compound  case  functional  nearest-neighbour F–Cd distance, charge state +1 [angstrom]
hexagonal CdSe  interstitial fluorine atom (F_i)  DD-RSH-CAM  2.21